Simulation summary

Q: What does LAK on r²SCAN geometries give for a Ga atom (bonded to 5 O; 3.61 Å from the defect) at interstitial H (charge -1; as a hydroxyl; nearest metals Zn at 2.4 Å, Zn at 2.6 Å, Zn at 2.6 Å, Zn at 2.6 Å and Zn at 2.7 Å) in amorphous gallium zinc oxide with an atomic Ga:Zn ratio of 1:2 (remark: such values missed their lab check; a learned potential made the glass; metals trap two of the electrons, and in HSE06 such forms are almost never as stable as charge +1; includes a lasting rearrangement of the glass)?
A: The C_Q(⁷¹Ga) is -7.7 MHz.